Calculations on the σ-bond insertion of In(CH3) into H3Si–Cl with CCSD(T) at the basis limit yield a binding energy of the complex of 12.90 kJ/mol, an insertion barrier of 62.29 kJ/mol and a reaction energy of -65.72 kJ/mol.